Computed values

optB86b-vdW on r2SCAN geometries predicts that nickel diffusion by exchange with a vacancy in cubic ScAl [Pm3̄m, no. 221] (occupying the Al lattice site, associated with a missing Al atom) (remark: not checked against measurements; the whole cell distorts, so it may depend on the cell's size; activation energies built on it missed their lab check) has a barrier to long-range 3D migration of 2.25 eV and an E_saddle,max (solute hops) − E_min (solute–vacancy pair) of 2.25 eV.
GGA-PBEsol predicts that diffusion of the pair of substitutional B and a vacancy on Si sites along the Σ5 (310)[001] symmetric tilt grain boundary in fluorite NiSi2 (remark: not checked against measurements; a path might leave an antisite behind; a lower path may exist) has a migration energy barrier in the [13̄0] direction of 1.72 eV.